Calculated properties

Crystal	Method	Result
Si hopping along Si⁰-Si²⁺-NH(for O) at a rough Si(001)/SiO2 interface (entry 27: Si-Si 2.45 Å, Si-O-Si 142°) at +1.7% strain	HSE	formation energy with respect to the atom in crystalline silicon 3.07 eV; energy change ΔE of the diffusion jump -0.594 eV
C hopping along Si⁰-Ge(for Si¹⁺)-O at a Si(110)/SiO2 interface, model D (entry 35: Si-Si 2.38 Å, Si-O-Si 140°)	PET-MAD (a learned potential)	formation energy with respect to the atom in crystalline silicon 0.662 eV; migration barrier 2.61 eV
C hopping along Si¹⁺-O-Si²⁺ at a Si(110)/SiO2 interface, model A (across 10: Si-O-Si 139°) at -0.1% strain	PET-MAD (a learned potential)	formation energy with respect to the atom in crystalline silicon 2.75 eV; migration barrier 0.486 eV
Si(110)/SiO2 interface model D with one O atom hopping along Si(3+)-AlH-Ge (AlH replacing O, Ge replacing Si(3+), across #13, 137° Si-O-Si angle)	HSE06 (VASP, on relaxed structures, cutoff ev: 600, fock grid: Normal)	formation energy with respect to the atom in crystalline silicon -2.13 eV; energy change ΔE of the diffusion jump 1.62 eV